We ran r2SCAN + Boltzmann transport on the bare, flat (210) face of bcc molybdenum (p(1×1) cell) (remark: this method missed its lab check) and found that its 1 − p, with p the Fuchs specularity parameter (0 for specular reflection) is 0.766, its ⟨Δρ·d⟩ per surface, average over current directions, thick film is 9.08 μΩ cm nm, its Δρ·d per surface, thick-film limit, I ∥ [001] is 8.70 μΩ cm nm, its Δρ·d per surface, thick-film limit, I ∥ [1-20] is 9.45 μΩ cm nm, its surface diffuseness 1 − p of the unrelaxed structure (0 = fully specular) is 0.704 and its thickness-normalised excess resistivity Δρ·d for one surface of a thick film, 100% diffuse scattering is 11.85 μΩ cm nm.
When the reaction SiCl2(g) + Cl* → SiCl3* (insertion in a surface bond) at a surface Ge atom on Cl/Ge(001)-(2×1) (lateral cell area of 2.56 nm²) is calculated with transition-state theory on HSE06-D3(BJ)//r2SCAN+rVV10 (remark: not checked against measurements), the decadic logarithm of the rate per available site in 1/s, from the gas phase over the barrier, at 1 Torr and 300 °C is 3.0, the decadic logarithm of the rate per available site in 1/s, from the gas phase over the barrier, at 1 Torr and 400 °C is 2.8, the decadic logarithm of the rate per available site in 1/s, from the gas phase over the barrier, at 1 Torr and 500 °C is 2.6, the log10 of the rate coefficient in s⁻¹ for crossing the barrier out of the adsorbed state at 300 °C is 10.9, the log10 of the rate coefficient in s⁻¹ for crossing the barrier out of the adsorbed state at 400 °C is 11.0 and the log10 of the rate coefficient in s⁻¹ for crossing the barrier out of the adsorbed state at 500 °C is 11.1.